diamond cubic silicon [Fd-3m, #227], Mn_Si, neutral, 3 unpaired electrons / r2SCAN + T-matrix and Boltzmann transport (remark: this method missed its lab check; leaves out scattering by the defect's spin or reorientation; rough, as its electronic state depends on the k-points; sensitive to a small gap between the defect's levels) / phononic thermal conductivity at 300 K with 1 × 10¹⁷ defects per cubic centimeter: 160 W m⁻¹ K⁻¹ / κ_L at 300 K with 1 × 10¹⁸ defects/cm³: 141 W m⁻¹ K⁻¹ / lattice thermal conductivity at 300 K for a defect concentration of 1 × 10¹⁹ cm⁻³: 96.9 W m⁻¹ K⁻¹ / lattice contribution to the thermal conductivity at 300 K with 1 × 10²⁰ defects per cm³: 39.0 W m⁻¹ K⁻¹
Ru(0001), with a full layer of H in fcc hollows, C atom (in C4H9O; bonded to 3 H and C) of reacted butanal (turned into C4H9O (with H from the slab, on Ru)), coverage 0.99 per nm² / r2SCAN ΔSCF on r2SCAN+rVV10 geometries (remark: not checked against measurements; other products may be lower; the hole is probably overscreened in this small cell) / core-level C 1s binding-energy shift (relative to C bonded to 3 H and C in gaseous butanal, after adding the adsorbate-free surface's work function): -1.07 eV / final-state (screening) part of the C 1s shift (relative to C bonded to 3 H and C in gaseous butanal, after adding the adsorbate-free surface's work function): -1.42 eV
wurtzite AlN with Mg on 4.17% of the cation sites and Ti on 4.17% of the cation sites, stress-free, one quasi-random Al44Mg2Ti2N48 cell, uniform polarization reversal through the layered hexagonal structure / GGA-PBEsol (remark: not checked against measurements) / polarization reversal barrier: 156.5 meV per formula unit / energy difference between the reversed and initial states at fixed dopant positions: 1.7 meV per formula unit / half of the polarisation reversal 2P_s along the c-axis: 131.2 μC/cm²
non-crystalline Si4O5N2, one Cl2 molecule, at one cell's lowest site, centred 2.55 Å from the nearest atom of the undisturbed glass, closest contact Cl to O 2.80 Å / r2SCAN+rVV10 (remark: not checked against measurements; a learned potential made the glass; for the intact gas, which may also react with the glass) / E_sol (vs. free gas, < 0 if bound): 0.02 eV / zero-point correction to the dissolution energy: 0.04 eV
ZrO2 in the tetragonal P42/nmc phase, clamped to the polar phase's (011) plane at +1% biaxial strain, in its own lowest orientation / LDA (remark: not checked against measurements) / shortest pseudocubic lattice parameter: 5.026 angstrom / intermediate pseudo-cubic cell parameter: 5.027 angstrom / longest pseudocubic axis: 5.266 angstrom
parallel bilayer of H-MoTe2 in AbA AbA stacking, under a vertical pressure of 0.5 GPa, sites lettered from the bottom, anions in capitals / optB86b-vdW (remark: not checked against measurements; sensitive to the choice of valence shells) / generalised stacking-fault enthalpy measured from the AbA BcB registry: 114.50 meV per unit cell / distance from the top atomic plane of the lower layer to the bottom atomic plane of the upper layer: 4.075 angstrom
GaCl3(C2H4) → GaCl2(C2H4) + Cl (gas phase) / r2SCAN-D4//ωB97X-D3(BJ) (remark: not checked against measurements) / BDE at 0 K: 3.98 eV
CH3CHCH2 adsorbed on Al-terminated γ-TiAl(110) / rev-vdW-DF2 (remark: this method missed its lab check on binding energies) / harmonic ΔG_ads at 200 °C, 10 Pa: 0.74 eV / harmonic ΔG_ads at 300 °C, 10 Pa: 0.97 eV / harmonic ΔG_ads at 400 °C, 10 Pa: 1.19 eV
dissociative electron ionisation of isolated CHF2OCH3 (products: CHF2O, CH3⁺, 2 e⁻), parent molecule: difluoromethyl methyl ether / PBE0-D3(BJ)//ωB97X-D3(BJ) / thermochemical threshold E_th(0 K): 13.73 eV
amorphous SiO2 with a surface F density of 4.1 nm⁻², reaction F* + BuSH → SBu* + HF (BuSH = butanethiol), 1.45 nm² cell / ωB97M-V//r2SCAN+rVV10 (remark: r2SCAN+rVV10 missed its lab check on barriers; one patch of a glass that a learned potential made; the slab has a lower form) / activation barrier from the adsorbed state: 2.03 eV / E_TS relative to the separated reactants: 1.31 eV
silver [Fm-3m, #225], adsorbed Cl* on the (111) facet, unreconstructed, with the A step (close-packed, with a square microfacet), on the vicinal (557) surface with terraces 14.1 Å wide, one Cl per 8.6 Å of step, with Cl in the terrace's middle, in an hcp hollow, bonded to 3 Ag of the terrace / GGA-PBEsol / vertical distance above the unrelaxed terrace plane: 1.99 angstrom / minimum Cl-Ag distance: 2.60 angstrom
Zr2Si [I4/mcm], r2SCAN structure / LAK / resistivity–mean free path product for transport along a, constant-λ approximation: 30.0 ×10⁻¹⁶ Ω m² / ρ₀λ product along c (constant mean free path approximation): 12.0 ×10⁻¹⁶ Ω m² / ρ×λ figure of merit (constant mean free path, from the isotropic average of the conductivity tensor): 20.0 ×10⁻¹⁶ Ω m²
gas-phase ligand exchange TiCpCl3 + Al(CH3)3 → Ti(CH3)CpCl2 + Al(CH3)2Cl / transition-state theory with Eckart tunneling on r2SCAN-D4//ωB97X-D3(BJ) (remark: not checked against measurements; overstated, as the saddle lies below the reactants) / log₁₀[k_∞(100 °C)/(cm³ molec⁻¹ s⁻¹)]: -18.4 / log₁₀[k_∞(200 °C)/(cm³ molec⁻¹ s⁻¹)]: -18.0 / log₁₀[k_∞(300 °C)/(cm³ molec⁻¹ s⁻¹)]: -17.7 / log₁₀[k_∞(400 °C)/(cm³ molec⁻¹ s⁻¹)]: -17.5
aqueous cleavage of the Ti-N bond of Ti(NH2)3-NHTi(NH2)3 (a cluster model of a nitrogen-rich nitride of Ti) by OH⁻, 3 further explicit waters, etchant at 1 mol/L, hydrolysis / r2SCAN-D4/SMD//B3LYP-D4 (remark: this method missed its lab check; the change with temperature is unreliable; the metal has fewer neighbors than in many solids, so may react far more easily than its film; the metal may hold too few waters; ωB97M-V's barriers on metals are below measured ones; forms with a further bridge, which can be much lower, were left out) / log₁₀(k_TST/s⁻¹) per bond (80 °C, [etchant] = 1 M): 8.5
bare W(110), ordered monolayer of the thiol C4H10S (R-SH → RS* + ½ H2, R = butyl), 4.72 molecules per nm², 1 per cell / rev-vdW-DF2 (remark: not checked against measurements) / energy change per molecule on reaction of the gas with the uncoated surface (negative if energy is released): -2.65 eV / monolayer formation energy per unit area from the uncoated surface and the gas (negative if favourable): -12.5 eV/nm² / work function of the bare surface: 5.10 eV
Zn on Hf's site near the interface of amorphous HfO2 on amorphous InGaZn4O7, 4.7 Å into the amorphous HfO2 from interface 1, at a site bonded to 7 O, Fermi level at the VBM of amorphous InGaZn4O7, against hcp Zn and hcp Hf / r²SCAN (remark: one site in one model; not checked against measurements) / formation energy (q = 0): 8.79 eV
C [Fd-3m], Ru on C's site, in its lowest form at each charge / HSE / relaxation volume ΔV_rel of the -1 charge state, Fermi energy at the valence band edge: 12.6 Å3 / trace of the relaxation volume tensor for q = -1, E_F at the CBM: 11.8 Å3 / slope of defect formation energy vs. (001) biaxial tensile strain, charge state -1, Fermi level at VBM: -653 meV/% / strain derivative of the defect formation energy for uniaxial stress along [110] (tensile strain positive), charge state -1, E_F at the VBM, minimum over defect orientations: -351 meV/% / formation energy change per unit tensile strain under [110] uniaxial stress, highest value over orientations, q = -1, E_F at the valence band maximum: -295 meV/%
TaCl5 on Ge(100)-(2×1) with each dimer atom capped by a single Cl, coverage 0.78 per nm², intact / HSE06-D3//r2SCAN+rVV10 (remark: not checked against measurements) / energy of adsorption, negative when adsorption is favorable: -0.52 eV
aqueous [IrCl3(H2O)3]⁺, octahedral, doublet / ωB97M-V/SMD//B3LYP-D4 with no outer waters / lowest Wiberg index of any iridium–chlorine bond: 0.69 / max Wiberg BO for Ir–Cl bonds: 0.82 / lowest Ir–OH2 Wiberg bond index: 0.30 / maximum Ir–OH₂ Wiberg bond index: 0.34
amorphous InGaZnO4 (a-InGaZnO4), Ga atom (neighbours O at 1.81, 1.85 and 1.88 Å; H at 1.60 Å; nearest metal Ga at 2.90 Å; 1.6 Å from the defect) at an O vacancy holding one H (charge +1; as H on metal; the missing O was bonded to 1 In, 2 Ga and 1 Zn; nearest metals Ga at 1.8 Å, Zn at 2.1 Å, In at 2.3 Å, Ga at 2.3 Å and Ga at 3.4 Å) / r2SCAN ΔSCF (remark: not checked against measurements; a learned potential made the glass; without the cell's charged background, about 0.2 eV higher per unit of positive charge) / gallium 2p core-level binding energy minus its mean value in the film without defects: -0.16 eV
amorphous indium gallium zinc oxide with an atomic ratio of In:Ga:Zn = 1:3:2, H atom (of a hydroxyl; nearest O at 0.993 and 1.66 Å; its O has Ga at 1.91 Å (which has 4 O), Ga at 1.95 Å (4 O)) at interstitial H (charge +1; as a hydroxyl; nearest metals Ga at 2.4 Å, Ga at 2.5 Å, Ga at 2.5 Å, Ga at 2.7 Å and In at 3.2 Å) / HSE06 on r2SCAN geometries (remark: such values missed their lab check, which had only other elements; a learned potential made the glass) / electric quadrupole coupling constant C_Q of the ²H nucleus: 0.207 MHz / η (EFG): 0.11
H:InP(001)-2×2, neutral Te atom on P's site, one H on each dimer, 1.39 nm² cell / rev-vdW-DF2//r2SCAN+rVV10 (remark: r2SCAN+rVV10 missed its lab check; includes a rearrangement of the surface) / segregation energy from the ninth atomic layer to the top atomic layer (a covered site) (negative if favourable): 0.21 eV
gas-phase dissociation Nb(NtBu)H → NbH + NtBu / PBE0-D3(BJ)//ωB97X-D3(BJ) (remark: not checked against measurements) / BDE at 0 K: 5.23 eV
the gas-phase reaction Si(CH3)3(OCH3) + SiH(NH2)3 → SiH(CH3)3 + Si(NH2)3(OCH3), second reactant: a molecular model of a hydride on nitride; surface modeled: silicon nitride / PBE0-D3(BJ)//ωB97X-D3(BJ) (remark: not checked against measurements) / enthalpy change from reactants to products at 298 K: -14.4 kJ/mol